crystal & symmetry & case & theory & remark & isotropic ¹³C hyperfine coupling a [MHz] & axial ¹³C hyperfine coupling b (A∥ = a + 2b) [MHz] & net spin on the atom (in its Voronoi cell) [electrons] \\
\hline
cubic diamond (carbon) & - & substitutional selenium, charge -1, spin 1/2, about Cs symmetry, nucleus: C with 4 C at 1.53 to 1.59 Å, 2.7 Å from the atom with the most spin, mean of 2 alike & PBEsol on HSE06 geometries & this charge is never the stable one; probably depends on the cell's size & 69.2 & 0.42 & 0.015 \\
4H-silicon carbide & P6$_{3}$mc, no. 186 & fluorine-carbon pair (F$_{\mathrm{C}}$–C$_{\mathrm{Si}}$), 4H polytype, charge +2, spin 1/2, on the hexagonal site of Si and the quasi-cubic site of C, about Cs symmetry, nucleus: C with 4 Si at 1.88 to 1.89 Å, 4.42 Å from the atom with the most spin, mean of 2 alike & DD-PBE0 on HSE06 geometries & - & 22.8 & 1.46 & 0.017 \\